DFT results

[r2SCAN+U] Mn8VSi15O40 (space group P-1): volume = 9.8 A^3/atom
[r2SCAN] TiO2 (space group Cmce): mass density = 3.72 g cm⁻³, energy above the convex hull of competing phases = 29 meV atom⁻¹, cohesive energy = 6.75 eV/atom; vs lab value: TiO2 (rutile, P42/mnm): cohesive energy = 6.5805 eV per atom (0 K); TiO2 (tetragonal): density = 4.25 g/cm³ (theoretical (fully dense))
[r2SCAN] CsGeHfN₃Sc₃ (space group No. 63) (remark: the magnetic order is undecided): maximum local magnetic moment = 0.05 Bohr magnetons, spontaneous magnetization = 0.03 T, unsigned degree of spin polarisation at EF = 12 %, energy gain of the FM state over the most stable alternative spin configuration = 1 meV per magnetic atom
[r2SCAN] Au₃Ti (space group No. 139): maximum local magnetic moment = 0.80 Bohr magnetons, spontaneous magnetization = 0.00 T, unsigned degree of spin polarisation at EF = 0.00 %, energy gain of the FM state over the most stable alternative spin configuration = -30 meV per magnetic atom